Simulation summary

We ran DFT (PBEsol) on the band of the C-C stretch of CH bonded to two C and Ru (mixed with the bend of CH bonded to two C and Ru; the higher in wavenumber of 2 such; 2 modes per cell) at the reacting site before the step O-Ru(C5H5)* + HCOOH → O-Ru(O2CH)* + CpH (earlier: RuCp2 binds at O-H and loses Cp as CpH) on α-cristobalite SiO2(101) with 4.9 single silanols per nm² (1.6 nm² cell) (remark: not checked against measurements) and found that its IR intensity per cell with the field normal to the surface is 0.4 km/mol.